DFT results

Within r2SCAN meta-GGA, a Ga atom (bonded to 5 O; 3.51 Å from the defect) at an O vacancy holding one H (charge -1; as H on metal; the missing O was bonded to 2 Ga and 1 Zn; nearest metals Ga at 1.6 Å, Zn at 1.8 Å, Ga at 3.1 Å, Zn at 3.4 Å and Ga at 3.5 Å) in amorphous Ga-Zn mixed oxide with a molar Ga-to-Zn ratio of 2:1 (remark: such values missed their lab check; a learned potential made the glass; metals trap two of the electrons) is found to have a ⁷¹Ga quadrupole coupling constant (C_Q) of -14.8 MHz and an EFG tensor asymmetry of 0.82.
the aqueous cleavage of the Si-Si bond of SiF2-Si on an edge of a ten-atom cage cut from silicon and capped with H, as on a (100) face (a cluster model of silicon) by acid hydrolysis with H3O⁺ (associative pathway, 3 additional explicit waters, etchant concentration 1 mol/L) was studied in ωB97M-V/SMD//B3LYP-D4 (remark: this method missed its lab check; in ωB97M-V/SMD it lies below a neighboring minimum, so is no barrier from that side; probably too high, as the hydronium must stay beside the bond), where its ΔG(separated reactants → TS2) at 25 °C (H transfer) equals 76.0 kJ mol⁻¹ and its relative Gibbs energy of TS4 (hydrogen transfer, 25 °C, separated reactants taken as zero) equals 117.1 kJ mol⁻¹.
A vanadium substitutional on titanium in anatase titania (I41/amd) (spin magnetic moments of 1 and 0 μB in charge states +2 and +1, respectively) was studied in r2SCAN meta-GGA (remark: the same atoms are lower as another defect; one charge would lose its carrier to a band; the host also self-traps holes; such energies were too low in their lab check), where its vertical photoionization energy for hole emission from charge state +2 equals 1.11 eV.
Within PBEsol on r2SCAN geometries, a rhodium substitutional on silicon in titanium monosilicide (TiSi) (Pnma) (remark: not checked against measurements) is found to have a defect formation energy of dissolved Rh, chemical potentials fixed by bulk Rh and bulk Si of 1.19 eV.
An O atom (bonded to 2 Ga and 1 Zn; 2.52 Å from the defect) at an O vacancy holding two H (charge +2; as one H on metal and a hydroxyl; the missing O was bonded to 3 Ga and 1 Zn; nearest metals Ga at 1.8 Å, Ga at 2.0 Å, Ga at 2.4 Å, Zn at 2.7 Å and Ga at 3.5 Å) in amorphous phase of In-Ga-Zn-O with 1:4:1 cation stoichiometry was studied in r2SCAN meta-GGA (remark: such values missed their lab check; a learned potential made the glass), where its ¹⁷O quadrupolar coupling constant C_Q equals 6.20 MHz and its EFG tensor asymmetry equals 0.53.
Within transition-state theory on HSE06-D3(BJ)//r2SCAN+rVV10, the reaction Si2H6(g) → SiH3* + SiH3* (dissociative adsorption; SiH3 goes to the In atom and SiH3 to the P atom) at two bonded surface atoms (bare In and bare P) on clean InP(111)A-2×2 (1.80 nm² cell) (remark: r2SCAN+rVV10 missed its lab check on barriers) is found to have a log₁₀ of the rate of crossing the barrier from the gas, per free site, in s⁻¹, at p = 1 Torr and T = 400 °C of -4.3, a log₁₀ of the rate of crossing the barrier from the gas, per free site, in s⁻¹, at p = 1 Torr and T = 550 °C of -3.1, a log₁₀ of the rate of crossing the barrier from the gas, per free site, in s⁻¹, at p = 1 Torr and T = 700 °C of -2.3, a lg(k/s⁻¹), adsorbed state → TS, at 400 °C of 2.2, a lg(k/s⁻¹), adsorbed state → TS, at 550 °C of 3.9 and a lg(k/s⁻¹), adsorbed state → TS, at 700 °C of 5.1.
Within RPBE//r2SCAN+rVV10, the etch step (*N)2(*NH)Si(NH2) + HF(g) + HF(g) → (*N)(*NH)SiF(NH2) + *NH + HF(g) (HF breaking the Si-N back bond (to *N), with a second HF as the proton's relay) on β-Si3N4(0001) with 6.0 NH2 and 6.0 NH per nm² (1.50 nm² cell) (remark: not checked against measurements; a proton is already shared or passed in the adsorbed state) is found to have an E_coads of both molecules before reaction (negative if bound) of -0.86 eV.
O interstitial (O_i) near the interface, m-HfO2(001) on a-SiO2 (5.1 Å into the monoclinic HfO2 from interface 2, bonded to 3 Hf + 1 O at charge +2, bonded to 3 Hf at charge -2) was studied in HISS (remark: one site in one model; a metastable level in HSE06; not converged with the cell's size; the same calculation in HSE06 missed its lab check), where its thermodynamic transition level ε(+2/+1) referenced to the valence band maximum of monoclinic HfO2 equals 1.87 eV.